r2SCAN meta-GGA run on HfGe5N8 [I-4] (remark: doubtful: the cell and its end members may not have kept one structure) finished: mixing energy relative to Hf₃N₄ and Ge₃N₄ in the I4̄3d structure = 76.14 meV/atom